{"compound": "wet-chemical scission of the titanium silicate model compound Ti(OH)3–OSi(OH)3 at its Ti–O bond by aqueous H2O2 along a pathway that conserves the O–O bond", "system": "3 further explicit waters, etchant at 1 mol/L, a path on which the metal first binds the new group", "method": "r2SCAN-D4/SMD//B3LYP-D4", "remark": "this method missed its lab check; the metal has fewer neighbors than in many solids, so may react far more easily than its film; the metal may hold too few waters; ωB97M-V's barriers on metals are below measured ones; forms with a further bridge, which can be much lower, were left out", "log10 k (Eyring, per bond, k in s⁻¹, 25 °C, 1 M etchant)": 6.2}
{"compound": "the aqueous cleavage of the Si-H bond of Si(SiH3)(OH)2-H (a cluster model of silicon) by HF2⁻ with NH4⁺", "system": "3 further explicit waters, etchant at 1 mol/L, its parts already together, associative path", "method": "ωB97M-V/C-PCM//B3LYP-D4", "remark": "this method missed its lab check; the change with temperature is unreliable", "log10 k (Eyring, per bond, k in s⁻¹, 80 °C, 1 M preassociated etchant)": 1.3}
{"compound": "Si nitride Si-N bond cleavage by OH⁻ (SiF3-NHSiH3 cluster, aqueous phase)", "system": "4 further explicit waters, etchant at 1 mol/L, associative path", "method": "DLPNO-CCSD(T)/CBS//B3LYP-D4 plus ωB97M-V/SMD solvation", "remark": "this method missed its lab check; the change with temperature is unreliable; ωB97M-V's Si-N barriers are far below those from measured etch rates", "log10 k (Eyring, per bond, k in s⁻¹, 80 °C, 1 M etchant)": 4.0}
{"compound": "Si–O bond scission in Si(CH3)(OH)2-OSiH3, a molecular model of low-k organosilicate glass, via acidic hydrolysis with H3O⁺ in water", "system": "6 further explicit waters, etchant at 1 mol/L, associative path", "method": "ωB97M-V/C-PCM//B3LYP-D4", "remark": "this method missed its lab check; the change with temperature is unreliable; probably too high, as the hydronium must stay beside the bond", "log10 k (Eyring, per bond, k in s⁻¹, 80 °C, 1 M etchant)": 0.4, "log10 k (Eyring, per bond, k in s⁻¹, 160 °C, 1 M etchant)": 1.0}
{"compound": "neutral In–O bond hydrolysis in In(OH)2(H2O)–OIn(OH)2(H2O) (In2O3 cluster model) in water", "system": "3 further explicit waters, in pure water, hydrolysis", "method": "PBE0-D3(BJ)/SMD//B3LYP-D4", "remark": "this method missed its lab check; the change with temperature is unreliable; the metal has fewer neighbors than in many solids, so may react far more easily than its film; the metal may hold too few waters; ωB97M-V's barriers on metals are below measured ones; forms with a further bridge, which can be much lower, were left out", "log10 k (Eyring, per bond, k in s⁻¹, 80 °C, pure water)": 9.0, "log10 k (Eyring, per bond, k in s⁻¹, 160 °C, pure water)": 9.6}
{"compound": "aqueous cleavage of the Ge-O bond of Ge(GeH3)(OH)2-OGeH3 (a cluster model of germanium's native oxide) by water", "system": "3 further explicit waters, in pure water, associative path", "method": "ωB97M-V/C-PCM//B3LYP-D4", "remark": "this method missed its lab check; the change with temperature is unreliable", "log10 k (Eyring, per bond, k in s⁻¹, 80 °C, pure water)": -1.6, "log10 k (Eyring, per bond, k in s⁻¹, 160 °C, pure water)": -0.8}
{"compound": "HF-mediated Ga–Sb bond scission in the GaSb model cluster Ga(OH)2(H2O)-SbH2 in water", "system": "3 further explicit waters, etchant at 1 mol/L, a path on which the metal first binds the new group", "method": "ωB97M-V/SMD//B3LYP-D4", "remark": "this method missed its lab check; the metal has fewer neighbors than in many solids, so may react far more easily than its film; the metal may hold too few waters; ωB97M-V's barriers on metals are below measured ones", "log10 k (Eyring, per bond, k in s⁻¹, 25 °C, 1 M etchant)": -5.8}
{"compound": "hydrolysis of the Si-Si bond in SiH2(SiH3)-SiH3 (a cluster model of silicon) in aqueous solution", "system": "4 further explicit waters, in pure water, direct path with no adduct", "method": "PBE0-D3(BJ)/SMD//B3LYP-D4", "remark": "this method missed its lab check; the change with temperature is unreliable", "log10 k (Eyring, per bond, k in s⁻¹, 80 °C, pure water)": -6.7, "log10 k (Eyring, per bond, k in s⁻¹, 160 °C, pure water)": -4.7}
{"compound": "the aqueous cleavage of the Si-N bond of Si(NH2)F2-NHSiH3 (a cluster model of silicon nitride) by HF with HCl", "system": "3 further explicit waters, etchant at 1 mol/L, its parts already together, associative path", "method": "ωB97M-V/C-PCM//B3LYP-D4", "remark": "this method missed its lab check; the change with temperature is unreliable; probably overstates the barrier, as another protonated group would leave first; ωB97M-V's Si-N barriers are far below those from measured etch rates", "log10 k (Eyring, per bond, k in s⁻¹, 80 °C, 1 M preassociated etchant)": 3.2}
{"compound": "the aqueous oxidation of the Si-H bond of Si(CH3)3-H (a cluster model of hydrogen-rich SiC or SiCO) by HO2⁻", "system": "3 further explicit waters, etchant at 1 mol/L, multistep oxidation", "method": "PBE0-D3(BJ)/SMD//B3LYP-D4", "remark": "this method missed its lab check; the change with temperature is unreliable", "log10 k (Eyring, per bond, k in s⁻¹, 80 °C, 1 M etchant)": -4.0}
{"compound": "the aqueous cleavage of the Si-O bond of Si(GeH3)3-OH (a cluster model of SiGe) by HF with H3O⁺", "system": "3 further explicit waters, etchant at 1 mol/L, its parts already together, associative path", "method": "PBE0-D3(BJ)/SMD//B3LYP-D4", "remark": "this method missed its lab check; the change with temperature is unreliable; rough, as its top isn't a saddle", "log10 k (Eyring, per bond, k in s⁻¹, 80 °C, 1 M preassociated etchant)": 4.0}
{"compound": "the aqueous cleavage of the Ge-Ge bond of GeH(GeH3)(OH)-GeH3 (a cluster model of germanium) by water (helped by H3PO4)", "system": "3 further explicit waters, etchant at 1 mol/L, direct path with no adduct", "method": "LC-ωPBE-D3(BJ)/SMD//B3LYP-D4", "remark": "this method missed its lab check; the change with temperature is unreliable; ωB97M-V's barriers for Ge and SiGe are far above those from measured etch rates", "log10 k (Eyring, per bond, k in s⁻¹, 80 °C, 1 M etchant)": -12.5, "log10 k (Eyring, per bond, k in s⁻¹, 160 °C, 1 M etchant)": -9.7}
{"compound": "the aqueous oxidation of the Ge-Ge bond of GeH2(OH)-GeH3 (a cluster model of germanium) by peracetic acid with HF", "system": "3 further explicit waters, etchant at 1 mol/L, its parts already together, multistep oxidation", "method": "r2SCAN-D4/SMD//B3LYP-D4", "remark": "this method missed its lab check; the change with temperature is unreliable; ωB97M-V's barriers for Ge and SiGe are far above those from measured etch rates", "log10 k (Eyring, per bond, k in s⁻¹, 80 °C, 1 M preassociated etchant)": 1.8}
{"compound": "H2SO4-mediated Ga–O bond scission in the Ga2O3 model cluster Ga(OH)2(H2O)-OGa(OH)2(H2O) in water", "system": "3 further explicit waters, etchant at 1 mol/L, its parts already together, a path on which the metal first binds the new group", "method": "r2SCAN-D4/SMD//B3LYP-D4", "remark": "this method missed its lab check; the change with temperature is unreliable; the metal has fewer neighbors than in many solids, so may react far more easily than its film; the metal may hold too few waters; ωB97M-V's barriers on metals are below measured ones; forms with a further bridge, which can be much lower, were left out", "log10 k (Eyring, per bond, k in s⁻¹, 80 °C, 1 M preassociated etchant)": 5.1, "log10 k (Eyring, per bond, k in s⁻¹, 160 °C, 1 M preassociated etchant)": 6.5}
{"compound": "the aqueous cleavage of the Ge-O bond of Ge(OH)3-OGe(OH)3 (a cluster model of GeO2) by acid hydrolysis with H3O⁺", "system": "no further explicit waters, etchant at 1 mol/L, associative path", "method": "r2SCAN-D4/SMD//B3LYP-D4", "remark": "this method missed its lab check; the change with temperature is unreliable; with so few waters the barrier may be far off", "log10 k (Eyring, per bond, k in s⁻¹, 80 °C, 1 M etchant)": 3.6, "log10 k (Eyring, per bond, k in s⁻¹, 160 °C, 1 M etchant)": 5.3}
{"compound": "acetic-acid-mediated cleavage of the Si-N bond of Si(OH)3-N(SiH3)2 in water (cluster model of silicon nitride)", "system": "3 further explicit waters, etchant at 1 mol/L, associative path", "method": "r2SCAN-D4/SMD//B3LYP-D4", "remark": "this method missed its lab check; the change with temperature is unreliable; ωB97M-V's Si-N barriers are far below those from measured etch rates", "log10 k (Eyring, per bond, k in s⁻¹, 80 °C, 1 M etchant)": 0.6}
{"compound": "cleavage of the Si-O bond of Si(OH)2-O by HF with H3PO4 in aqueous solution, ring Si(OH)2O(SiH2O)2 (cluster model of strained SiO2)", "system": "3 further explicit waters, etchant at 1 mol/L, its parts already together, associative path", "method": "ωB97M-V/C-PCM//B3LYP-D4", "remark": "this method missed its lab check; the change with temperature is unreliable", "log10 k (Eyring, per bond, k in s⁻¹, 80 °C, 1 M preassociated etchant)": 2.2, "log10 k (Eyring, per bond, k in s⁻¹, 160 °C, 1 M preassociated etchant)": 2.2}
{"compound": "the aqueous cleavage of the Si-N bond of Si(OH)3-NHSiH3 (a cluster model of silicon nitride) by acid hydrolysis with H3O⁺", "system": "4 further explicit waters, etchant at 1 mol/L, associative path", "method": "PBE0-D3(BJ)/SMD//B3LYP-D4", "remark": "this method missed its lab check; the change with temperature is unreliable; ωB97M-V's Si-N barriers are far below those from measured etch rates", "log10 k (Eyring, per bond, k in s⁻¹, 80 °C, 1 M etchant)": 5.9, "log10 k (Eyring, per bond, k in s⁻¹, 160 °C, 1 M etchant)": 5.3}
{"compound": "the aqueous cleavage of the Si-Si bond of SiH(OH)-SiH2 in the ring SiH(OH)(SiH2)5 (a cluster model of amorphous silicon) by HF2⁻", "system": "3 further explicit waters, etchant at 1 mol/L, associative path", "method": "PBE0-D3(BJ)/SMD//B3LYP-D4", "remark": "this method missed its lab check; the change with temperature is unreliable", "log10 k (Eyring, per bond, k in s⁻¹, 80 °C, 1 M etchant)": 2.7}
{"compound": "Ge-Ge bond oxidation by aqueous peracetic acid (Ge cluster model Ge(GeH3)(OH)F-GeH3)", "system": "3 further explicit waters, etchant at 1 mol/L, multistep oxidation", "method": "PBE0-D3(BJ)/SMD//B3LYP-D4", "remark": "this method missed its lab check; the change with temperature is unreliable; B3LYP-D4 and ωB97M-V disagree, so the saddle may be misplaced; ωB97M-V's barriers for Ge and SiGe are far above those from measured etch rates", "log10 k (Eyring, per bond, k in s⁻¹, 80 °C, 1 M etchant)": -1.4}
{"compound": "the aqueous oxidation of the Si-H bond of Si(SiH3)(OH)2-H (a cluster model of silicon) by H2O2 with NH3", "system": "3 further explicit waters, etchant at 1 mol/L, its parts already together, multistep oxidation", "method": "r2SCAN-D4/SMD//B3LYP-D4", "remark": "this method missed its lab check; the change with temperature is unreliable", "log10 k (Eyring, per bond, k in s⁻¹, 80 °C, 1 M preassociated etchant)": 5.0}
{"compound": "breaking of the silicon–silicon bond in SiHF2-SiH3 (a molecular model of silicon) by the F⁻ anion with the NH4⁺ cation in water", "system": "3 further explicit waters, etchant at 1 mol/L, its parts already together, associative path", "method": "LC-ωPBE-D3(BJ)/SMD//B3LYP-D4", "remark": "this method missed its lab check; the change with temperature is unreliable", "log10 k (Eyring, per bond, k in s⁻¹, 80 °C, 1 M preassociated etchant)": -0.3}
{"compound": "aqueous TaO(OH)2-OTaO(OH)2 + HF2⁻ reaction (Ta–O cleavage, Ta2O5 cluster model)", "system": "4 further explicit waters, etchant at 1 mol/L, a path on which the metal first binds the new group", "method": "LC-ωPBE-D3(BJ)/SMD//B3LYP-D4", "remark": "this method missed its lab check; the change with temperature is unreliable; the metal has fewer neighbors than in many solids, so may react far more easily than its film; the metal may hold too few waters; ωB97M-V's barriers on metals are below measured ones; forms with a further bridge, which can be much lower, were left out", "log10 k (Eyring, per bond, k in s⁻¹, 80 °C, 1 M etchant)": 4.2}
{"compound": "aqueous reaction in which the ClO⁻ anion oxidizes the germanium–silicon bond of the SiGe model cluster GeH(OH)2-SiH3", "system": "3 further explicit waters, etchant at 1 mol/L, multistep oxidation", "method": "PBE0-D3(BJ)/SMD//B3LYP-D4", "remark": "this method missed its lab check; the change with temperature is unreliable; only the oxidant's O transfer was searched, and its Cl transfer may be much faster; ωB97M-V's barriers for Ge and SiGe are far above those from measured etch rates", "log10 k (Eyring, per bond, k in s⁻¹, 80 °C, 1 M etchant)": 5.5}